Calculated properties

Task: estimate the optB88-vdW result for Ti2Nb3N5 (C2/m, no. 12).
Answer: density of states N(E) averaged over approximately EF ± 0.2 eV 0.431 states/eV per atom

Task: estimate the PBEsol result for Cd6Se5Te (R3).
Answer: ΔEf -0.52 eV per atom

Task: estimate the PW91+U result for ordered Zn0.5Cd0.5SnO3 (R3, no. 146).
Answer: computed bandgap 1.26 eV

Q: What does PBE give for LuNi2Si2 (I4/mmm, no. 139)?
A: The density of states N(E) averaged over approximately EF ± 0.2 eV is 0.601 states/eV per atom, the ħω_p (directional average) is 5.058 eV, the intraband plasma frequency ωp (E ∥ ab) is 4.490 eV, the c-axis unscreened plasma energy is 6.036 eV, the bulk resistivity × MFP, directional mean is 9.633 10⁻¹⁶ Ω m² and the basal-plane resistivity scaling figure of merit (ρ0λ) is 11.81 10⁻¹⁶ Ω m².

Q: What does GFN1-xTB (tight binding) give for ordered AlP0.5As0.5 (Cm, no. 8) (at 6 GPa)?
A: The mean atomic volume is 19.9 Å³/atom.

Task: estimate the r2SCAN result for BaCaTi2O6 (P4/mmm).
Answer: ΔEf -3.43 eV per atom

Q: What does GFN1-xTB (tight binding) give for ordered Si0.5Ge0.5 (Cc, no. 9) (-2% biaxial strain in the (010) plane)?
A: The mean atomic volume is 22.6 Å³/atom.

Q: What does PET-OMAD-S (machine-learned potential) give for LaIn2N3 (P-3m1, no. 164)?
A: The ΔEf is -0.29 eV per atom.